Simulation summary

At the r²SCAN+rVV10 level, a single Al adatom on W(110) under 3% of biaxial tension (remark: not checked against measurements) shows a hopping diffusion barrier in the easiest direction of 0.622 eV.
According to r²SCAN + T-matrix, a sodium atom occupying an indium lattice site in rhombohedral GaInZnO4 (R3m, no. 160) (ordered cell, defect charge -2) (remark: not checked against measurements; the defect's scattering is probably a little low; a charged defect's resonance can depend on the cell's size; the change in the bonds probably reaches beyond the atoms calculated; the real, disordered material conducts heat much less well) has a lowest resonant phonon-scattering frequency (sharp or broad, from the scattering phase shifts) of 3.6 THz.
At the HSE06 ΔSCF level, an O atom (bonded to 1 Si at 1.59 Å and 1 Ga at 1.79 Å with an angle of 129°; 3.7 Å from the defect's centre; 0.9 Å into the amorphous SiO2 from the interface at the Ga face (0001) of GaN) at an N vacancy with added F (charge 0; 0.2 Å into the GaN from the interface at the Ga face (0001) of GaN) in a stack of SiO2 on the polar planes of GaN (remark: atoms' shifts narrowly missed their lab check; one small model of the interface) shows a core-level O 1s binding-energy shift (relative to the mean line inside the amorphous SiO2 without the defect) of -1.48 eV.
At the r2SCAN meta-GGA level, the bound F–vacancy pair, with the vacancy on the N site, in orthorhombic MoN (Pnma, no. 62) (F coordination: 6 Mo + 2 N) shows a shortest F-Mo distance of 2.19 Å, a shortest F-N distance of 2.77 Å and a distance of F from the nearest ideal N site (a vacated one) of 0.29 Å.